First-principles data

Li5Sc3 (Cmmm) / DFT (PBEsol) / mean density of states in a window of roughly ±0.4 eV centred on EF: 1.222 states/eV per atom / Voigt–Reuss–Hill shear modulus: 15.69 GPa / E_Hill: 39.83 GPa / polycrystalline Poisson's ratio ν (Hill average): 0.269 / vL (polycrystal): 5.402 km/s / speed of sound (shear waves, polycrystal): 3.037 km/s
BaSrLaO3 (C2/c) / DFT (r2SCAN) / mean density of states in a window of roughly ±0.4 eV centred on EF: 0.265 states/eV per atom / ΔE_mix vs. Immm Ba₂LaO₃ and Immm Sr₂LaO₃: 7.280 meV/atom
TiRh₄Al₃ (P4/mmm), neutral vacant Rh site (Va_Rh), 32-site supercell / DFT (PBEsol) / mean density of states in a window of roughly ±0.4 eV centred on EF: 0.424 states/eV per atom
Sn₃Ge₂Si₇ (Cm) / DFT (PBEsol) / mean density of states in a window of roughly ±0.4 eV centred on EF: 0.135 states/eV per atom